At the HSE06 level, F_N-Ge_Ga in wurtzite gallium nitride (net magnetization 1 μB (q = +2), 0 μB (q = +1)) (remark: one charge is never the lowest (negative U); the pair isn't bound at some charges) shows a (+/2+) double donor level above the valence band of 1.42 eV and a (+/2+) double donor level below the conduction band of 1.80 eV.